Relaxed structures from a DFT study of these cases:
- MoCl5 adsorbed on a full inhibitor layer of trimethoxy(propyl)silane (bound by Si(nPr)(OMe)3 + H* → SiC5H13O2* + CH4O; 2.0 per nm²) on amorphous WO3 with 4.1 OH per nm² (a model of tungsten's native oxide)
- the reaction MoCl5 → MoCl4* + Cl* at a full inhibitor layer of trimethoxy(propyl)silane (bound by Si(nPr)(OMe)3 + H* → SiC5H13O2* + CH4O; 2.0 per nm²) on amorphous WO3 with 4.1 OH per nm² (a model of tungsten's native oxide)
- the reaction O-H* + MoCl5 → O-MoCl4* + HCl at a full inhibitor layer of trimethoxy(propyl)silane (bound by Si(nPr)(OMe)3 + H* → SiC5H13O2* + CH4O; 2.0 per nm²) on amorphous WO3 with 4.1 OH per nm² (a model of tungsten's native oxide)
- the reaction O-[C5H13O2Si]* + MoCl5 → O-MoCl4* + [C5H13O2Si]Cl at a full inhibitor layer of trimethoxy(propyl)silane (bound by Si(nPr)(OMe)3 + H* → SiC5H13O2* + CH4O; 2.0 per nm²) on amorphous WO3 with 4.1 OH per nm² (a model of tungsten's native oxide)
- MoCl5 adsorbed on a full inhibitor layer of trimethoxy(propyl)silane (bound by Si(nPr)(OMe)3 + H* → SiC5H13O2* + CH4O; 2.0 per nm²), less one molecule per cell, on amorphous WO3 with 4.1 OH per nm² (a model of tungsten's native oxide)
- the reaction O-H* + MoCl5 → O-MoCl4* + HCl at a full inhibitor layer of trimethoxy(propyl)silane (bound by Si(nPr)(OMe)3 + H* → SiC5H13O2* + CH4O; 2.0 per nm²), less one molecule per cell, on amorphous WO3 with 4.1 OH per nm² (a model of tungsten's native oxide)
- the reaction O-[C5H13O2Si]* + MoCl5 → O-MoCl4* + [C5H13O2Si]Cl at a full inhibitor layer of trimethoxy(propyl)silane (bound by Si(nPr)(OMe)3 + H* → SiC5H13O2* + CH4O; 2.0 per nm²), less one molecule per cell, on amorphous WO3 with 4.1 OH per nm² (a model of tungsten's native oxide)
- the reaction MoCl5 → MoCl4* + Cl* at a full inhibitor layer of trimethoxy(propyl)silane (bound by Si(nPr)(OMe)3 + H* → SiC5H13O2* + CH4O; 2.0 per nm²), less one molecule per cell, on amorphous WO3 with 4.1 OH per nm² (a model of tungsten's native oxide)

They can include metastable forms and reference structures, such as a clean host or a free molecule. Learned potentials proposed many of the starting structures, and made any amorphous part.

A slab (C10H30O79Si2W24), relaxed in r2SCAN+rVV10 with the first 41 atoms held:
145
Lattice="13 0 0 -6.5 11.2583 0 0 0 30" pbc="T T F"
O 9.265 6.312 6
O 4.03 7.802 6.834
O 5.083 1.396 6.901
O 6.802 7.093 6.995
W 8.525 6.497 7.505
O 9.619 2.319 7.848
W 5.19 7.299 7.954
O -4.59 11.031 8.09
O 8.461 4.839 8.161
O -3.351 7.589 8.39
W 5.209 1.922 8.495
O -0.436 8.037 8.541
O 4.078 3.421 8.591
O 6.772 2.964 8.651
O 0 2.267 8.779
O 4.562 5.848 8.786
O 1.914 5.646 9.039
W 8.707 3.062 9.056
O 5.324 8.605 9.173
O 6.236 0.538 9.312
O -2.498 9.727 9.434
O 3.776 1.086 9.534
O 7.17 6.813 9.628
W -1.751 8.041 9.59
W 3.143 4.679 9.686
W -3.952 10.958 9.659
O -5.116 9.355 10.006
O -2.032 6.262 10.066
O 8.383 1.628 10.191
O 9.856 3.882 10.182
O 2.038 3.284 10.321
W 0.402 2.379 10.408
O 1.269 0.734 10.642
W 6.707 8.163 10.662
O -0.513 4.042 10.75
W 7.045 0.512 11.014
O 11.819 1.503 11.228
O 2.555 7.682 11.188
O 1.342 10.29 11.179
O 3.686 5.254 11.291
O -0.996 8.367 11.286
O 5.684 9.826 11.305
W -1.932 4.947 11.438
O 5.256 7.303 11.639
O 5.387 0.164 11.746
O -3.49 10.38 11.768
O 9.233 5.724 11.979
O 7.733 7.874 12.198
W 5.115 11.231 12.204
O -1.007 6.098 12.438
W 3.571 7.039 12.378
O 3.249 1.687 12.535
O 7.246 1.685 12.521
O 3.458 10.982 12.696
O 0.595 2.656 12.795
O 10.593 3.735 12.781
W 3.879 0.161 12.921
W -0.709 8.203 13.176
W 8.788 6.792 13.341
O -2.71 7.727 13.294
O 1.02 8.771 13.292
O 2.275 6.065 13.511
O 3.588 8.456 13.569
O -1.372 9.72 13.715
O 6.09 11.215 13.664
O 4.567 5.824 14.037
O 7.238 5.911 14.022
O 5.272 0.983 14.206
W 6.789 1.917 14.347
O 6.119 3.521 14.341
O 7.934 0.027 14.392
O 2.583 3.531 14.371
W 2.37 9.791 14.396
O 8.666 2.879 14.523
W 0.74 3.133 14.471
O 9.704 5.465 14.54
O -3.745 10.959 14.482
W 10.219 3.7 14.68
O -0.768 4.148 14.656
O 11.003 1.841 14.789
O -0.551 7.227 14.768
H -0.867 6.315 14.872
O -4.681 8.18 14.875
W 2.979 5.271 15.078
O 3.95 10.493 15.314
W 6.016 5.588 15.375
O 0.503 1.682 15.477
W -4.619 9.811 15.587
W 11.787 0.448 15.688
O 1.778 9.022 15.82
O 1.284 4.555 15.958
O 4.379 4.69 16.118
O 5.893 7.131 16.077
H 2.155 7.557 16.096
O 6.717 10.391 16.069
O 6.983 1.671 16.203
O 2.67 6.704 16.172
H 0.562 5.063 16.398
O 10.384 3.844 16.545
H 4.053 1.298 16.572
O 7.039 4.752 16.646
H 8.865 6.527 17.04
O -3.698 9.711 17.013
O -0.85 5.663 17.203
O 11.449 0.853 17.303
H 7.045 3.985 17.286
H -0.081 7.558 17.301
H 8.902 0.121 17.716
C 4.153 1.441 17.651
Si 6.826 1.343 17.785
Si -1.972 4.632 17.838
H 4.169 2.515 17.861
H 0.564 9.615 17.944
C -0.287 6.732 17.981
O 5.339 0.8 18.132
C 9.103 6.743 18.086
H -3.139 7.529 18.068
H 3.302 0.983 18.152
H 7.482 8.174 18.344
H 2.948 8.995 18.342
O 7.014 2.877 18.411
H 0.639 6.394 18.448
C 8.093 0.181 18.454
H 7.053 6.515 18.738
O -1.144 3.603 18.782
C 9.671 5.486 18.756
H -0.981 7.07 18.753
C 7.856 7.253 18.794
C 1.101 10.029 18.799
H 8.875 4.739 18.87
H 10.369 2.204 19.215
C 2.256 9.113 19.179
H 8.552 0.635 19.341
H 1.909 8.119 19.469
H 0.374 10.088 19.615
C 11.222 2.702 19.683
C 6.695 3.2 19.764
H 6.562 4.279 19.833
H -2.994 5.718 19.775
H 8.063 7.456 19.849
H -1.055 1.936 19.959
H 2.821 9.525 20.02
H 5.774 2.702 20.074
H 7.511 2.898 20.427
H 10.893 3.232 20.582

A slab (C10Cl5H30MoO79Si2W24, net moment 1 μB), relaxed in r2SCAN+rVV10 with the first 41 atoms held:
151
Lattice="13 0 0 -6.5 11.2583 0 0 0 30" pbc="T T F"
O 9.265 6.312 6
O 4.03 7.802 6.834
O 5.083 1.396 6.901
O 6.802 7.093 6.995
W 8.525 6.497 7.505
O 9.619 2.319 7.848
W 5.19 7.299 7.954
O -4.59 11.031 8.09
O 8.461 4.839 8.161
O -3.351 7.589 8.39
W 5.209 1.922 8.495
O -0.436 8.037 8.541
O 4.078 3.421 8.591
O 6.772 2.964 8.651
O 0 2.267 8.779
O 4.562 5.848 8.786
O 1.914 5.646 9.039
W 8.707 3.062 9.056
O 5.324 8.605 9.173
O 6.236 0.538 9.312
O -2.498 9.727 9.434
O 3.776 1.086 9.534
O 7.17 6.813 9.628
W -1.751 8.041 9.59
W 3.143 4.679 9.686
W -3.952 10.958 9.659
O -5.116 9.355 10.006
O -2.032 6.262 10.066
O 8.383 1.628 10.191
O 9.856 3.882 10.182
O 2.038 3.284 10.321
W 0.402 2.379 10.408
O 1.269 0.734 10.642
W 6.707 8.163 10.662
O -0.513 4.042 10.75
W 7.045 0.512 11.014
O 11.819 1.503 11.228
O 2.555 7.682 11.188
O 1.342 10.29 11.179
O 3.686 5.254 11.291
O -0.996 8.367 11.286
O 5.656 9.835 11.283
W -1.941 4.933 11.458
O 5.299 7.289 11.639
O 5.365 0.212 11.725
O -3.491 10.403 11.754
O 9.255 5.754 12.038
O 7.772 7.911 12.204
W 5.095 11.224 12.203
O -1.005 6.094 12.445
W 3.588 7.044 12.361
O 7.304 1.611 12.542
O 3.199 1.71 12.592
O 3.448 10.96 12.705
O 0.654 2.894 12.836
O 10.564 3.748 12.803
W 3.866 0.184 12.925
W -0.723 8.173 13.174
O 2.376 6.009 13.425
W 8.741 6.822 13.373
O 1.003 8.676 13.357
O -2.684 7.664 13.465
O 3.601 8.447 13.567
O -1.379 9.709 13.644
O 6.104 11.138 13.652
O 4.641 5.8 14.036
O 7.253 5.884 14.008
O 5.282 0.962 14.16
O 6.124 3.514 14.249
W 6.788 1.906 14.36
W 0.73 3.25 14.528
W 2.388 9.747 14.452
O -3.747 10.914 14.466
O 1.415 11.219 14.492
O 10.97 1.731 14.594
O 8.64 2.799 14.581
W 10.185 3.682 14.742
O 9.663 5.405 14.668
O 2.602 3.468 14.751
O -0.91 4.052 14.779
O -0.541 7.187 14.843
O 8.248 8.186 14.877
W 3.095 5.29 15.061
H -1.362 6.747 15.109
H 0.493 5.885 15.211
O 0.457 1.691 15.345
O 3.98 10.443 15.336
O 1.112 5.121 15.356
W 6.078 5.463 15.42
W 11.797 0.457 15.565
W -4.625 9.814 15.612
O 1.845 8.922 15.855
O 4.467 4.621 16.129
O 5.969 6.988 16.144
O 6.734 10.472 16.104
O 6.767 1.757 16.236
O 2.929 6.691 16.216
H 2.342 7.499 16.213
O 10.39 3.478 16.63
O 7.173 4.578 16.619
H -0.243 10.107 16.743
H 2.384 1.718 16.785
H 7.215 3.625 16.828
H -3.491 7.144 16.833
O 4.288 0.995 16.922
O -3.661 9.68 16.996
O 11.422 1.117 17.135
Si 5.829 1.068 17.436
C 3.175 1.636 17.528
H 5.452 9.116 17.698
C -0.06 10.611 17.703
Cl 0.198 3.653 17.762
C -3.813 6.848 17.832
H -0.64 7.893 17.79
H 1.027 10.617 17.828
H 3.429 2.639 17.881
H 9.155 5.759 17.881
O 7.889 7.382 18.056
H 3.018 8.798 18.208
Mo 11.038 2.845 18.305
H 3.472 10.501 18.346
H 2.8 1.041 18.366
O 5.952 2.167 18.626
H -3.096 7.234 18.559
H 4.813 6.952 18.677
C -0.337 8.324 18.749
C 5.095 9.101 18.73
H -1.815 9.886 18.748
Cl 8.943 2.023 18.801
H 0.746 8.201 18.836
C 3.628 9.507 18.771
C -0.726 9.796 18.819
C 5.326 7.697 19.297
H 5.695 9.835 19.277
Si 7.098 7.211 19.464
H -0.806 7.74 19.544
Cl -2.244 4.62 19.664
H 3.253 9.527 19.798
H -0.439 10.203 19.794
Cl 11.988 1.507 19.905
C 5.602 1.981 19.99
H 4.813 1.232 20.112
Cl 7.166 5.23 20.068
H 4.877 7.612 20.296
H 5.249 2.934 20.383
H 6.482 1.668 20.559
O 7.918 8.09 20.565
C 7.655 8.078 21.96
H 6.632 8.403 22.174
H 7.806 7.079 22.376
H -4.652 8.771 22.436

A slab (C5Cl4H17MoO77SiW24, net moment 1 μB), relaxed in r2SCAN+rVV10 with the first 41 atoms held:
129
Lattice="13 0 0 -6.5 11.2583 0 0 0 30" pbc="T T F"
O 9.265 6.312 6
O 4.03 7.802 6.834
O 5.083 1.396 6.901
O 6.802 7.093 6.995
W 8.525 6.497 7.505
O 9.619 2.319 7.848
W 5.19 7.299 7.954
O -4.59 11.031 8.09
O 8.461 4.839 8.161
O -3.351 7.589 8.39
W 5.209 1.922 8.495
O -0.436 8.037 8.541
O 4.078 3.421 8.591
O 6.772 2.964 8.651
O 0 2.267 8.779
O 4.562 5.848 8.786
O 1.914 5.646 9.039
W 8.707 3.062 9.056
O 5.324 8.605 9.173
O 6.236 0.538 9.312
O -2.498 9.727 9.434
O 3.776 1.086 9.534
O 7.17 6.813 9.628
W -1.751 8.041 9.59
W 3.143 4.679 9.686
W -3.952 10.958 9.659
O -5.116 9.355 10.006
O -2.032 6.262 10.066
O 8.383 1.628 10.191
O 9.856 3.882 10.182
O 2.038 3.284 10.321
W 0.402 2.379 10.408
O 1.269 0.734 10.642
W 6.707 8.163 10.662
O -0.513 4.042 10.75
W 7.045 0.512 11.014
O 11.819 1.503 11.228
O 2.555 7.682 11.188
O 1.342 10.29 11.179
O 3.686 5.254 11.291
O -0.996 8.367 11.286
O 5.666 9.838 11.302
W -1.939 4.936 11.448
O 5.293 7.29 11.64
O 5.362 0.203 11.723
O -3.498 10.395 11.76
O 9.25 5.745 12.031
O 7.769 7.892 12.193
W 5.11 11.231 12.219
O -1.009 6.094 12.446
W 3.588 7.049 12.363
O 7.288 1.623 12.53
O 3.195 1.698 12.601
O 3.461 10.968 12.717
O 0.661 2.894 12.84
O 10.568 3.733 12.779
W 3.865 0.173 12.928
W -0.721 8.168 13.179
O 2.404 6.002 13.442
W 8.738 6.807 13.372
O 1.001 8.672 13.367
O -2.696 7.662 13.472
O 3.597 8.459 13.565
O -1.382 9.702 13.645
O 6.119 11.156 13.671
O 7.253 5.88 14.036
O 4.668 5.856 14.105
O 5.283 0.952 14.156
W 6.778 1.911 14.349
O 6.101 3.514 14.253
O 8.627 2.793 14.529
W 0.737 3.269 14.53
W 2.396 9.759 14.46
O -3.723 10.907 14.493
O 1.414 11.224 14.48
O 10.976 1.731 14.598
O 9.661 5.401 14.649
W 10.176 3.673 14.702
O 2.613 3.489 14.759
O -0.913 4.056 14.772
O -0.546 7.185 14.846
O 8.195 8.205 14.831
W 3.113 5.306 15.093
H -1.368 6.752 15.122
H 0.496 5.885 15.246
O 0.462 1.727 15.379
O 1.119 5.124 15.378
O 3.981 10.465 15.353
W 6.109 5.452 15.474
W 11.801 0.476 15.593
W -4.639 9.804 15.607
O 1.854 8.943 15.867
O 6.73 10.477 16.122
O 6.758 1.759 16.231
O 4.479 4.634 16.169
O 2.921 6.704 16.242
H 2.337 7.514 16.247
O 6.112 6.939 16.285
O 10.321 3.447 16.57
O 7.206 4.49 16.607
H 7.233 3.52 16.733
H -0.363 10.11 16.706
O 4.251 1.066 16.887
H 2.322 1.739 16.873
O -3.717 9.563 17.008
O 11.444 1.154 17.16
Si 5.792 1.08 17.417
C 3.155 1.662 17.57
H -0.983 7.938 17.726
C -0.152 10.602 17.667
Cl 0.037 3.815 17.835
H 0.936 10.563 17.783
H 3.403 2.662 17.934
Mo 10.909 2.901 18.287
H 2.841 1.039 18.414
O 5.921 2.153 18.628
Cl 8.911 1.84 18.728
H 0.486 8.104 18.69
C -0.586 8.319 18.671
C -0.845 9.816 18.788
H -1.924 9.994 18.758
Cl -2.741 4.798 19.325
H -1.058 7.76 19.481
H -0.491 10.176 19.759
Cl 11.871 1.777 20.023
C 5.698 1.938 20.014
H 4.816 1.315 20.19
H 6.569 1.461 20.469
H 5.543 2.909 20.483

A molecule (C5ClH13O2Si), relaxed in r2SCAN+rVV10:
22
C5ClH13O2Si
Si 0.324 -0.881 -0.343
C -1.448 1.905 0.444
C -1.672 1.115 -0.839
C -1.428 -0.393 -0.675
H -1.673 2.963 0.299
H -2.092 1.535 1.246
H -0.414 1.826 0.787
H -2.699 1.27 -1.183
H -1.021 1.501 -1.628
H -2.06 -0.794 0.128
H -1.73 -0.929 -1.581
C 2.676 -0.386 -1.549
O 1.262 -0.228 -1.488
H 3.147 -0.012 -0.638
H 2.94 -1.438 -1.685
H 3.037 0.186 -2.402
C 0.455 -0.882 2.354
O 0.929 -0.421 1.098
H -0.605 -0.645 2.488
H 0.593 -1.962 2.45
H 1.026 -0.379 3.133
Cl 0.451 -2.95 -0.416
